[r2SCAN meta-GGA] SnAg2BaGe (P4/nmm, No. 129): volume = 24.8 Å³/atom
[r2SCAN meta-GGA] Ru3NiAs4 (Pm, No. 6): volume = 15.0 Å³/atom